We ran r²SCAN on diffusion of the interstitial Cl along the (11-22) twin boundary in WC-type TaN (remark: not checked against measurements) and found that its E_m along [1-100] is 3.05 eV and its E_m along [11-2-3] is 0.45 eV. When diffusion of the pair of substitutional Si and a vacancy on Ni sites in bulk NiAl is calculated with r²SCAN (remark: this method missed its lab check; the defect's lowest form includes an antisite, and might come apart; a path might leave an antisite behind), the E_mig is 2.51 eV.